Computed values

V2AlO (P6_3/mmc, No. 194) by DFT-LDA (remark: doubtful: it includes the strain energy of another functional's geometry) => formation energy -1.3 eV/atom
Sc2RuCo (Fm-3m) by DFT (PBEsol) => formation energy -0.4 eV/atom